Calculated properties

K2Tl3NpO6 (space group C2/m), 237Np Mössbauer spectrum by r2SCAN meta-GGA → isomer shift against NpAl2 (Np) -81 mm/s, quadrupole coupling (Np) -65.11 mm/s, field gradient Vzz (Np) -33.3 ×10²¹ V/m², field gradient's asymmetry (Np) 0.10
AgCuZnSnTe₄ (space group I4̄, tetragonal) by r2SCAN+rVV10 → volume 29.8 Å³ per atom